DFT results

monoclinic hafnium oxide (space group P21/c, no. 14), point defect B(i), 0 charge state, S = 1/2, symmetry close to C1
functional: HSE06
remark: this charge is never the stable one
net spin on all the B atoms: 0.41 electrons
net spin on all the Hf atoms: 0.28 electrons
net spin on all the O atoms: 0.30 electrons

gaseous AlH(NMe2)⁻, anion of: (dimethylamido)hydridoaluminium
functional: ωB97M-V//ωB97X-D3(BJ)
ground-state spin multiplicity: 1

c-silicon, point defect Ge(i), defect charge of 0
functional: r2SCAN
remark: such values missed their lab check; one k-point can split like atoms by about 0.3 eV; the frozen core may make Si's shifts 10 to 20% too large
initial-state Si 2p binding-energy shift from the perfect crystal (one atom 3.6 Å from the defect's centre, the higher in value of 2 sorts there): 0.24 eV
initial-state Si 2p binding-energy shift from the perfect crystal (mean over 2 atoms 4.0 Å from the defect's centre): -0.02 eV
initial-state Si 2p binding-energy shift from the perfect crystal (mean over 4 atoms 4.4 Å from the defect's centre): 0.06 eV
initial-state Si 2p binding-energy shift from the perfect crystal (one atom 6.2 Å from the defect's centre): -0.15 eV

cubic nickel disilicide (NiSi2) (space group Fm-3m, no. 225), freestanding 1.14 nm (110) film, number of atomic layers N = 6
functional: r2SCAN
relaxed interlayer spacing (layers 1 and 2 from the top): 1.896 Å
relaxed interlayer spacing (layers 2 and 3 from the top): 1.915 Å
relaxed interlayer spacing (layers 3 and 4 from the top): 1.892 Å

wurtzite gallium nitride, point defect Mo(Ga), charge state +3, free-carrier scattering neglected, defect concentration 1 × 10²⁰ cm⁻³, directionally averaged
functional: PBEsol (partly with r2SCAN force constants) + T-matrix and Boltzmann transport
remark: the same calculation in r2SCAN missed its lab check on dopants that give free carriers; the defect's scattering is probably a little low; from a small supercell, whose images affect the defect strongly
lattice thermal conductivity at 200 K: 181 W/(m K)
lattice thermal conductivity at 400 K: 87.7 W/(m K)
lattice thermal conductivity at 600 K: 60.3 W/(m K)

dissociation of an isolated SnHCl2 molecule into SnCl2 and H⁻ upon capture of a free electron
functional: B2GP-PLYP-D3(BJ)//ωB97X-D3(BJ)
remark: not checked against measurements
thermochemical threshold energy at 0 K: 0.38 eV

the reaction AlF* + H* → Al* + HF* on Mo(110)
functional: harmonic transition-state theory on r2SCAN+rVV10//rev-vdW-DF2
remark: the same calculation in rev-vdW-DF2 missed its lab check on barriers
log10 of the forward rate constant in s⁻¹ (200 °C, per site at unit coverages): -14.8
log10 of the forward rate constant in s⁻¹ (300 °C, per site at unit coverages): -9.7
log10 of the forward rate constant in s⁻¹ (400 °C, per site at unit coverages): -6.2
log10 of the backward rate constant in s⁻¹ (300 °C, per site at unit coverages): 11.8

aqueous species AlF(OH)(H2O)4⁺, singlet state, octahedral geometry
functional: ωB97M-V/SMD//B3LYP-D4 with 12 explicit outer waters
total intrinsic atomic orbital charge on the outer waters: 0.38 e